First-principles data

compound & space group & case & theory & remark & result \\
\hline
(V_O + F) complex near the SiO2/Si0.75Ge0.25(001) interface with Si0.75Ge0.25 coherently strained to Si & - & 0.4 Å deep in a-SiO2, measured from interface 1 & HSE06 & one site in one model & net spin moment (charge state +1) 0.00 μB; length of the F atom's shortest bond, to Si (charge state +1) 1.706 Å; intrinsic atomic orbital (IAO) charge of the F atom (charge state +1) -0.46 e \\
wurtzite cadmium sulfide & P63mc & Te dopant on a S site (Te_S) & r2SCAN+rVV10 & - & Bader charge of the Te atom (defect charge 0) -0.62 e \\
B penetration into Mo(111) & - & 1.9 B/nm², most stable surface site → most stable subsurface site within the top 2.15 Å & RPBE on rescaled rev-vdW-DF2 geometries & not checked against measurements; a whole plane shifted sideways, so it may depend on the slab's size & overall barrier (without zero-point energy) 2.25 eV \\
clean Si0.5Ge0.5(100)-p(2×2) with buckled dimers & - & Cl atom (in Cl3Si; bonded to Si; one of 3 alike) of reacted SiCl4 (split into Cl3Si (on Ge) and Cl (on Si)), surface coverage 0.82 nm⁻² & PBEsol ΔSCF on r2SCAN+rVV10 geometries & its lab check passed, but had no case like this; one random arrangement of the alloy; other products may be lower & core-level Cl 2p3/2 binding energy (from the vacuum level of the adsorbate-free surface, calibrated to one measured line) 204.63 eV \\
adsorbed SiCl3I on Co/Si-terminated CoSi2(110) & - & - & r2SCAN+rVV10//rev-vdW-DF2 & the same calculation in rev-vdW-DF2 missed its lab check on binding energies & harmonic free energy of adsorption at 10 Pa (200 °C) 0.47 eV; harmonic free energy of adsorption at 10 Pa (300 °C) 0.73 eV; harmonic free energy of adsorption at 10 Pa (400 °C) 0.98 eV \\
diamond-cubic germanium & - & substitutional W dopant (W_Ge), net magnetization 2 μB (q = 0), 1 μB (q = -1) & r²SCAN & the spin is unsure; one charge would lose its carrier to a band; such values missed their lab check & relaxation energy (charge 0, from the geometry of charge -1) 0.05 eV; Huang Rhys factor (charge 0, from the geometry of charge -1) 2.8; effective phonon energy (charge 0, along the 0/-1 configuration coordinate) 19 meV; relaxation energy (charge -1, from the geometry of charge 0) 0.05 eV; Huang Rhys factor (charge -1, from the geometry of charge 0) 2.8; effective phonon energy (charge -1, along the 0/-1 configuration coordinate) 19 meV \\
intact C-O bond near the SiO2/4H-SiC interface on the (1-100) face & - & 0.4 Å into the amorphous SiO2 from interface 1, total charge 0, reaction: C-O + H2O → C-OH + H-O & r2SCAN+rVV10 & one path at one site in one model; may include a change elsewhere in the stack; the products have a lower arrangement; not checked against measurements & reverse barrier 1.30 eV \\
decomposition of adsorbed CH3NC(CH3)(O)NCH2 to adsorbed CH3NC(CH3)O and adsorbed CH2N on the Co(0001) surface & - & - & rev-vdW-DF2 & not checked against measurements & reaction energy (each species adsorbed separately) -1.34 eV \\
an interstitial O2 molecule in amorphous Ga-Zn oxide (Ga:Zn = 1:2) & - & mean over sites beside voids, Fermi level at the conduction band minimum, against O2 gas & r²SCAN & a learned potential made the glass; not checked against measurements, and a related check on crystals missed; without dispersion & formation energy (charge 0) 0.13 eV; formation energy (charge -1) -0.34 eV; formation energy (charge -2) -0.77 eV \\
cubic trinickel aluminide (Ni3Al) & Pm-3m & interstitial I (I_i) diffusion, lowest-energy state has I occupying an Al site with that Al displaced, I2 partial pressure 1 bar, assuming dilute solution and no compound & r2SCAN + harmonic transition-state theory & not checked against measurements; run without spin, though r2SCAN would give the crystal moments; the lowest interstitial has a host atom off its site, which may take a high barrier to reach; in the undisturbed crystal it would dissolve less, bind to vacancies much more strongly and perhaps move faster; the small cell strains the interstitial, raising its energy; the small cell strains the saddle, raising its energy; one saddle of the network is mostly a move of host atoms, with an assumed prefactor; reaching this path from the most stable site may cost more & log10 of the permeability in atoms/(m s) (100 °C) -88.9; log10 of the permeability in atoms/(m s) (400 °C) -41.6; log10 of the permeability in atoms/(m s) (800 °C) -19.7 \\
O vacancy near the interface of ZrO2/SiO2 on Si(001) & - & 0.1 Å into the amorphous ZrO2 from interface 3, the second interface of SiO2 with ZrO2, at a site bonded to 1 Si + 2 Zr, Fermi level at the VBM of Si, against O2 molecules & HISS & one site in one model; not checked against measurements & formation energy (charge +1) 6.39 eV; formation energy (charge 0) 5.84 eV \\
monoclinic HfO2(001) after fluorination, with 7.6 F atoms/nm² in bridge sites & - & O atom (bonded to Ru; one of 3 alike) of intact adsorbed RuO4, surface coverage 0.95 nm⁻² & PBEsol ΔSCF on r2SCAN+rVV10 geometries & not checked against measurements; one of several forms of this termination; the surface is metastable, as it has a lower form; less sure, as electrons probably drifted into a level that the hole pulls down & core-level O 1s binding-energy shift (relative to O bonded to Ru in gaseous RuO4) -1.26 eV \\
β-Si3N4(0001) with 6.0 NH2 and 6.0 NH per nm² & - & band of the antisymmetric N-H stretch of weakly hydrogen-bonded NH2 bonded to Si (one mode per cell) at the reacting site before the step N-H* + SiHCl3 → N-SiHCl2* + HCl, 1.5 nm² cell & rev-vdW-DF2 & such values missed their lab check in r2SCAN+rVV10 & harmonic wavenumber 3492 cm-1 \\
reaction Ni(acac)2* + H* → Ni(acac)* + Hacac* on Ni/Si-terminated NiSi(010) (axes b < a < c) & - & Hacac: acetylacetone (enol), acac: acetylacetonate & harmonic transition-state theory on rev-vdW-DF2 & this method missed its lab check on barriers; the surface itself rearranges; a lower minimum lies just before the saddle; only an estimate, as no saddle converged & log10 of the forward rate constant in s⁻¹ (200 °C, per site at unit coverages) 1.3; log10 of the forward rate constant in s⁻¹ (300 °C, per site at unit coverages) 3.3; log10 of the forward rate constant in s⁻¹ (400 °C, per site at unit coverages) 4.6 \\
Mo_3 cluster on TiN(111) with NH at 100% of the next-layer N sites & - & - & r2SCAN+rVV10 & an idealized termination; this method missed its lab check; reactions weren't searched for, so a lower one may exist & energy of a form that breaks surface bonds, relative to the lowest intact form -3.78 eV \\
the reaction HCOOH* → HCO* + OH* on Ru(0001) precovered with 1.9 (MeCp) per nm² & - & 1.59 nm² cell & rev-vdW-DF2 & this method missed its lab check on clean surfaces' barriers & activation barrier from the adsorbed reactant 0.30 eV \\
quartz (silica) & P3221 & vacancy-C pair (V_O–C_Si), net spin moment: 0 μB for charge +2, 1 μB for charge +1, metastable defect configuration for charge +1 & DD-r2SCAN & one charge is never the lowest (negative U); an unsure charge correction; such values missed their lab check & relaxation energy (charge +2, from the geometry of charge +1) 2.89 eV; Huang Rhys factor (charge +2, from the geometry of charge +1) 48; effective phonon energy (charge +2, along the +2/+1 configuration coordinate) 57 meV; relaxation energy (charge +1, from the geometry of charge +2) 2.19 eV; Huang Rhys factor (charge +1, from the geometry of charge +2) 31; effective phonon energy (charge +1, along the +2/+1 configuration coordinate) 65 meV \\
the gas-phase ligand exchange ScHCl2 + BH3 → ScH2Cl + BH2Cl & - & - & ωB97X-D3(BJ) & - & Sc-Cl distance (reacting bond in the first reactant) 2.28 Å; Sc-Cl Mayer bond order (reacting bond in the first reactant) 1.05; Hirshfeld charge on the Sc in the first reactant 0.71 e; B-H distance (reacting bond in the second reactant) 1.20 Å; B-H Mayer bond order (reacting bond in the second reactant) 0.98; Hirshfeld charge on the B in the second reactant 0.18 e \\
ordered Hf0.5Zr0.5O2 & P21 & Rh dopant on a Hf site (Rh_Hf), ordered alloy & HSE06 & less sure for a partly filled d or f shell; an unsure finite-size correction; the host's gap may be too narrow & transition level above valence band (-3/-5) 4.84 eV; transition level below conduction band (-3/-5) 0.90 eV \\
V_O near the a-HfO2/a-SiO2 interface & - & 5.6 Å into the amorphous HfO2 from interface 2, total charge +1, reaction: H in the O vacancy → the vacancy + H on a nearby anion & r²SCAN & one path at one site in one model; the products have a lower arrangement; only H's modes are counted; not checked against measurements & zero-point correction to the forward barrier (with hydrogen) -0.020 eV; zero-point correction to the forward barrier (with deuterium) -0.014 eV; zero-point correction to the reverse barrier (with hydrogen) -0.115 eV; zero-point correction to the reverse barrier (with deuterium) -0.081 eV; zero-point correction to the reaction energy (with hydrogen) 0.095 eV; zero-point correction to the reaction energy (with deuterium) 0.067 eV \\
interstitial P at the Σ7 (321)[-111] symmetric tilt grain boundary in bcc W & - & one P atom per 0.38 nm² of boundary, pulled along its normal at 0 K with the lateral lattice held, 60-site bicrystal 5.5 Å across at its narrowest with boundaries 13 Å apart, strain counted from the clean bicrystal's length, tension positive & RPBE & not fully relaxed & normal stress (at 18% strain) 17.9 GPa; normal stress (at 21% strain) 16.6 GPa \\
a-InGaZnO4 model prepared by cooling at 270 K/ps & - & Zn atom (bonded to 4 O; 2.43 Å from the defect) at interstitial H (charge -1; as a hydroxyl; nearest metals Zn at 2.3 Å, Zn at 2.4 Å, In at 3.0 Å, Ga at 3.0 Å and In at 3.0 Å) & HSE06 on r2SCAN geometries & such values missed their lab check; a learned potential made the glass; metals trap two of the electrons, and in HSE06 such forms are almost never as stable as charge +1 & quadrupole coupling C_Q of ⁶⁷Zn -31.7 MHz \\
O_i near the SiO2/Al0.25Ga0.75N interface, both polar faces of Al0.25Ga0.75N & - & 0.3 Å into the amorphous SiO2 from interface 2, the N face, (000-1), of Al0.25Ga0.75N against SiO2, bonded to 1 Ga + 1 O + 1 Si at charge +2, bonded to 1 Ga + 1 Si at charge -2 & HSE06 & one site in one model; one charge is only metastable; the defect moves or rebonds away from this site; this method missed its lab check; includes rebonding & vertical level above valence band of Al0.25Ga0.75N (charge +2 to +1) 3.93 eV; relaxation energy after the vertical transition (charge +2 to +1) 4.27 eV; mass-weighted displacement ΔQ between the charge states (+2/+1) 4.6 amu^½ Å \\
Co substituting for Ni at the Σ5 (210)[001] symmetric tilt grain boundary in CsCl-type NiAl & - & 5.45 solute atoms per nm² & PBEsol & the solute's site lies off the boundary plane; the functionals differ on the solute's moment & magnetic moment of the Co solute 0.11 μB \\